First-principles data

DFT-PBEsol gives cubic double perovskite GaSr2SbO6 (ε_biax = +1% in the (110) plane) a crystallographic density Dx of 6.193 g/cm³, a nearest-neighbor distance averaged over all atoms of 2.133 Å, a shortest O–neighbor distance in the first coordination shell of 1.967 Å, a longest O bond length in the first coordination shell of 1.993 Å and a relative change in the (110) interplanar spacing of -0.632 %. As measured, unstrained GaSr2SbO6 (tetragonal, I4/m) has a density of 6.22 g/cm³.
DFT (LDA) gives NbAlPb2O6 in P4/mmm a crystallographic density Dx of 8.828 g/cm³, a nearest-neighbor distance averaged over all atoms of 2.065 Å, an a of 3.915 Å, a c of 7.736 Å and a mean distance d_avg of the 6 nearest atoms from the Nb site of 1.961 Å.
DFT-PBEsol predicts that Ga4Te in P-421c has a crystallographic density Dx of 6.430 g/cm³, a nearest-neighbor distance averaged over all atoms of 2.706 Å, an a of 6.173 Å, a c of 5.510 Å and a mean distance d_avg of the 7 nearest atoms from the Ga site of 2.889 Å.
DFT-PBEsol gives Zn3Cd2O5 in R3m a crystallographic density Dx of 6.177 g/cm³, a nearest-neighbor distance averaged over all atoms of 2.021 Å, an a of 3.330 Å, a c of 42.07 Å and a mean distance d_avg of the 4 nearest atoms from the Cd site of 2.165 Å.
DFT-PBEsol predicts that Al2Cu in Cmcm has a crystallographic density Dx of 4.554 g/cm³, a nearest-neighbor distance averaged over all atoms of 2.671 Å, an a of 3.778 Å, a b-axis length of 11.67 Å, a c of 3.889 Å and a mean distance d_avg of the 12 nearest atoms from the Cu site of 2.718 Å. Experimentally, Al2Cu (θ, tetragonal, I4/mcm) has a density of 4.34 g/cm³.
DFT-PBEsol gives NbTiAs2Cl2 in P2/m a crystallographic density Dx of 5.289 g/cm³, a nearest-neighbor distance averaged over all atoms of 2.488 Å, an a of 5.916 Å, a b-axis length of 3.231 Å, a c of 6.018 Å and an angle between the a and c axes of the conventional cell of 99.32 °.
DFT-PBE predicts that PtK2H6 in Fm-3m has a crystallographic density Dx of 3.348 g/cm³, a nearest-neighbor distance averaged over all atoms of 1.936 Å, an a of 8.214 Å and a d_avg (H site to first-shell neighbours) of 1.652 Å.
DFT-PBEsol gives WSbO4 in I41/a a crystallographic density Dx of 8.067 g/cm³, a nearest-neighbor distance averaged over all atoms of 1.940 Å, an a of 5.234 Å, a c of 11.11 Å and a mean distance d_avg of the 8 nearest atoms from the Sb site of 2.395 Å.